Computed values

Ti3TeS2Se3, atomically thin sheet by DFT-LDA (remark: doubtful: the cell and its end members may not have kept one structure) => energy of mixing from TiSSe and TiTeSe as such sheets 14.11 meV/atom
Ti3Te2SSe3, atomically thin sheet by DFT-LDA (remark: doubtful: the cell and its end members may not have kept one structure) => energy of mixing from TiSSe and TiTeSe as such sheets 10.50 meV/atom